Calculated properties

Cs2PbCl5Br (space group No. 107) by r2SCAN+D3(BJ) => electron effective mass 0.49 electron masses
GaBr2I (space group No. 12), at 6 GPa by DD-PBE0 => calculated smallest direct gap 3.954 eV
Co2Cu5Ni5 (space group No. 12) by EAM (force field) => shear modulus (Hill average) 72.72 GPa, Young's modulus (Hill average) 188.8 GPa, Poisson's ratio (Hill average) 0.298, longitudinal speed of sound in a polycrystal 5.320 km/s, transverse speed of sound in a polycrystal 2.854 km/s, elastic Debye temperature 422.8 K
Pd2PtZn2O8 (space group No. 12) by WC => calculated band gap 0.90 eV
BaSrNi2Zn2Ge4 (space group C222), at 8 GPa by DFT-LDA => calculated band gap 0.00 eV
C2I4O2Pt2 (space group No. 15), -0.75% biaxial strain in the (001) plane by r2SCAN meta-GGA (remark: doubtful) => hole mass (harmonic mean over directions) 2.007 m_e
Ag2ZnSiSSe3 (space group No. 8), +2.4% biaxial strain in the (001) plane by HSE06 hybrid DFT => calculated smallest direct gap 1.835 eV
Mo3Al2C (space group No. 213), +1.5% biaxial strain in the (110) plane by PET-MAD-S 1.6 (machine-learned potential) => volume 13.6 Å³ per atom
CsClF2 (space group No. 166) by DFT (PBEsol) (remark: without LO-TO splitting) => highest zone-center phonon 454 cm⁻¹
RuVMo2N2 (space group No. 38) by DFT (PBEsol) (remark: without LO-TO splitting) => highest zone-center phonon 685 cm⁻¹
Ta4MoIr3 (space group No. 139) by PET-OMat-S (machine-learned potential) => formation energy -0.37 eV per atom
TiGeO4 (space group No. 82), +1.5% biaxial strain in the (001) plane by HSE06 hybrid DFT => volume 21.9 Å³ per atom